Calculated properties

Sc5SiTe4 (space group I4/m, #87) by vdW-DF3-opt1 => electronic density of states near the Fermi level (within about 0.2 eV) 0.618 states/eV per atom
NbW2S3Te3 (space group Cm, #8) by HSE06+D3(BJ) => electronic density of states near the Fermi level (within about 0.2 eV) 0.283 states/eV per atom
Hf2Zr3N4 (space group P-3m1, #164), (0001) biaxial strain, ε = -1.5% by DFT (LDA) (remark: doubtful: the average over energy may be far from the value at the Fermi level itself, and can even change the other way) => electronic density of states near the Fermi level (within about 0.2 eV) 0.431 states/eV per atom
WInOCl4 (space group C2/m, #12), lattice fixed to that of WInOBr4 by rev-vdW-DF2 (remark: doubtful: the average over energy may be far from the value at the Fermi level itself, and can even change the other way) => electronic density of states near the Fermi level (within about 0.2 eV) 0.849 states/eV per atom
AlB4NP4 (space group R3m, #160), under 5 GPa by WC => electronic density of states near the Fermi level (within about 0.2 eV) 0.170 states/eV per atom
CsKBi3 (space group Fmmm, #69) by DFT (LDA) => electronic density of states near the Fermi level (within about 0.2 eV) 0.303 states/eV per atom
HfNb2Si2C5 (space group R3m, #160), (0001) biaxial strain, ε = -1.5% by OFR2 => electronic density of states near the Fermi level (within about 0.2 eV) 0.380 states/eV per atom
ZrSnSe2Te2 (space group P-3m1, #164), (0001) biaxial strain, ε = -3% by r2SCAN+D3(BJ) => electronic density of states near the Fermi level (within about 0.2 eV) 0.303 states/eV per atom, elastic strain energy 18.90 meV per atom, average in-plane stress (tensile positive) -3.665 GPa
Ag3BiSe4 (space group I-42m, #121) by vdW-DF3-opt2 => electronic density of states near the Fermi level (within about 0.2 eV) 0.576 states/eV per atom
PdNb2Se6 (space group C2/m, #12), (100) biaxial strain, ε = +1.5% by OFR2 => electronic density of states near the Fermi level (within about 0.2 eV) 0.563 states/eV per atom
YNi2 (space group Fd-3m, #227) by DFT-HSE06 => electronic density of states near the Fermi level (within about 0.2 eV) 0.292 states/eV per atom
InPd2SnBi (space group C2/m) by DFT-r2SCAN => electronic density of states near the Fermi level (within about 0.2 eV) 0.398 states/eV per atom
Zr5Zn2Al (space group I4/mmm, #139) by optB88-vdW => electronic density of states near the Fermi level (within about 0.2 eV) 0.894 states/eV per atom
YGaSnSi (space group P4/mmm, #123), (110) biaxial strain, ε = +1% by HISS (remark: doubtful) => electronic density of states near the Fermi level (within about 0.2 eV) 0.289 states/eV per atom
Mo2N (space group I4_1/amd, #141), +1.2% shear, axes [110] and [001] by vdW-DF => electronic density of states near the Fermi level (within about 0.2 eV) 0.711 states/eV per atom
FeTi2Si2 (space group C2/m), -3% biaxial strain in the (001) plane, other dimensions held by DFT-PBEsol => electronic density of states near the Fermi level (within about 0.2 eV) 0.510 states/eV per atom, elastic strain energy 37.63 meV per atom, average in-plane stress (tensile positive) -14.82 GPa